PW91 run on Ag₂YAuCl₆ (Fm3̄m, No. 225) finished: heat of formation = -0.79 eV/atom
DFT (PBE) run on PdAl₂Si₂ (P3̄m1, No. 164) (remark: doubtful: it includes the strain energy of another functional's geometry) finished: heat of formation = -0.05 eV/atom
SevenNet-l3i5 (machine-learned potential) run on CuSnO₂ (P4mm, No. 99) (remark: doubtful: it includes the strain energy of another functional's geometry) finished: heat of formation = -0.85 eV/atom
revPBE run on Li₂PbWO₆ (P4/m, No. 83) finished: heat of formation = -1.55 eV/atom
PET-OMat-S (machine-learned potential) run on Ta2NbCN2 (Cm), Cm order with 44% unlike pairs finished: heat of formation = -0.86 eV/atom
MACE-MPA-0 (machine-learned potential) run on AgAs₂ (Pa3̄, No. 205) finished: heat of formation = 0.19 eV/atom
DFT (PBEsol) run on CaHgH₃ (R3c, No. 161) finished: heat of formation = -0.12 eV/atom
SevenNet-0 (machine-learned potential) run on θ-Al₂O₃ finished: heat of formation = -3.04 eV/atom; vs measured: Al2O3 (phase not stated): formation enthalpy = -3.4613 eV/atom (298 K)
DFT (PBE) run on MgZn₂O₃ (Cmc2₁, No. 36), Cmc21 ordered phase, 56% dissimilar pairs finished: heat of formation = -1.85 eV/atom
DFT (PBE) run on NaBiSn₂O₆ (C2/m, No. 12) finished: heat of formation = -1.43 eV/atom
DFT (r2SCAN) run on Mg3Al2O6 (R3m) (remark: doubtful: it includes the strain energy of another functional's geometry) finished: heat of formation = -3.05 eV/atom
DFT (PBEsol) run on NaCdP (P63mc) finished: heat of formation = -0.24 eV/atom
DFT (PBEsol) run on HfWO₄ (Pmmm, No. 47) finished: heat of formation = -2.64 eV/atom
RPBE run on Cu₂Te (I4₁/amd, No. 141) finished: heat of formation = 0.12 eV/atom; vs measured: Cu2Te (phase not stated): formation enthalpy = -10 kcal/mol, or -0.145 eV/atom (298 K)
AM05 run on In₂GaP₂As (Cm, No. 8) finished: heat of formation = -0.23 eV/atom
PET-OMat-S (machine-learned potential) run on ZrSi₃C₂Ge₂ (P3m1, No. 156) (remark: doubtful: it includes the strain energy of another functional's geometry) finished: heat of formation = 0.12 eV/atom
DFT (PBEsol) run on CdHg₂S₃ (Imm2, No. 44) finished: heat of formation = -0.32 eV/atom
DFT (PBE) run on HfN (F-43m) finished: heat of formation = -1.40 eV/atom; vs measured: HfN (B1, Fm-3m): formation enthalpy = -88.2 kcal/mol, or -1.91 eV/atom (298 K)
MACE-MPA-0 (machine-learned potential) run on TiCu₂Al (P4/mmm, No. 123) (remark: doubtful: it relaxed to a cell whose proportions differ from the given one's by over 8%) finished: heat of formation = -0.19 eV/atom
DFT (r2SCAN) run on NaAlS₂ (I4₁/amd, No. 141) (remark: doubtful: it includes the strain energy of another functional's geometry) finished: heat of formation = -1.25 eV/atom
DFT (PBEsol) run on ThNi₂H₂ (P6/mmm, No. 191) finished: heat of formation = -0.45 eV/atom
PBE+U run on Sr₃CrMnO₇ (Aea2, No. 41) finished: heat of formation = -2.66 eV/atom
DFT (PBE) run on In₂GaAs₃ (P3m1, No. 156) finished: heat of formation = -0.25 eV/atom
PW91 run on GaAlP₂ (Cm, No. 8) (remark: doubtful: it includes the strain energy of another functional's geometry) finished: heat of formation = -0.55 eV/atom
SCAN run on NiAs-type ScTe (P6₃/mmc, No. 194) (remark: doubtful: it includes the strain energy of another functional's geometry) finished: heat of formation = -1.28 eV/atom
DFT (r2SCAN) run on Pb₄AlGa₃Si₄H₄ (P3m1, No. 156) (remark: doubtful: it includes the strain energy of another functional's geometry) finished: heat of formation = 0.27 eV/atom
DFT (PBE) run on GeSi₃O₈ (C2/m, No. 12) (remark: doubtful: it includes the strain energy of another functional's geometry) finished: heat of formation = -2.27 eV/atom
PBE+D3 run on In₂NSb (R3m, No. 160) finished: heat of formation = 0.27 eV/atom
SevenNet-0 (machine-learned potential) run on Y₂OSeTe (R3m, No. 160) (remark: doubtful: it includes the strain energy of another functional's geometry) finished: heat of formation = -2.19 eV/atom
PET-OMAD-S (machine-learned potential) run on Nb₂Se₃Te, two-dimensional structure finished: heat of formation = -0.75 eV/atom
PET-OMat-S (machine-learned potential) run on HgCdSe₂ (P3m1, No. 156) finished: heat of formation = -0.41 eV/atom
DFT (PBE) run on MgCd₂ZnO₄ (P3m1, No. 156) (remark: doubtful: it includes the strain energy of another functional's geometry) finished: heat of formation = -1.52 eV/atom